Formula	Space group	Functional	Result
Dion–Jacobson layered perovskite Ba2CsO10Ta3	-	HSE06	magnetic moment 0.00 μB per atom
monoclinic Mo2Rh6WZn	P2_1/m	PBE	volume 14.4 Å³ per atom